tetragonal (P42/nmc) ZrO2 with Tb on 18.8% of the cation sites and compensating vacancies on 4.69% of the O sites, stress-free, one quasi-random Zr26Tb6O61 cell by r²SCAN+rVV10 (remark: nearer to cubic than to tetragonal) → mean Bader charge of Tb 2.22 e, mean Bader charge of Zr 2.69 e, mean Bader charge of O -1.36 e